r²SCAN shifted to the HSE06 gap predicts that BaAgB₃S₆ (Cc) has a threshold energy for direct absorption of 1 per micrometer of 3.43 eV, a calculated excess of the optical onset over the energy gap of 0.10 eV, a threshold energy for direct absorption of 10 per micrometer of 3.63 eV, a direct absorption coefficient at 589 nm of 0.00 per μm and an ideal solar conversion efficiency of a 0.5 micron thick PV cell without phonon-assisted absorption of 1.5 %.
r²SCAN+rVV10 predicts that BaRuGe (P4/nmm) has a mean net atomic charge of Ba from Bader analysis of 1.09 e, a mean net atomic charge of Ru from Bader analysis of -0.57 e and a mean net atomic charge of Ge from Bader analysis of -0.51 e.